When the (0001) facet of hexagonal V17CaB36 [#191] is calculated with DFT-r2SCAN, the surface energy is 2.2 J/m2.
When the (001) facet of orthorhombic Zn3K3As2P [#63] is calculated with DFT-r2SCAN (remark: may be polar), the surface energy is 0.5 J/m2.
We ran r2SCAN+U on the (0001) facet of rhombohedral Al2CoCuO6 [#146] and found that its surface energy is 1.8 J/m2.
When the (20-1) facet of monoclinic TaTiN3 [#12] is calculated with r2SCAN+rVV10, the surface energy is 1.0 J/m2.
We ran DFT-r2SCAN on the (110) surface of ThCoSi3 [I4mm] (no spin) and found that its surface energy is 1.5 J/m2.
When the (111) surface of DyIn3O6 [Ia-3] is calculated with DFT-r2SCAN, the surface energy is 1.0 J/m2.
When the (10-12) facet of trigonal thallous tungstate [#164] is calculated with r2SCAN+rVV10, the surface energy is 0.3 J/m2.
We ran DFT-r2SCAN on the (2-1-12) facet of trigonal Sc6K2Se3S6 [#162] and found that its surface energy is 0.5 J/m2.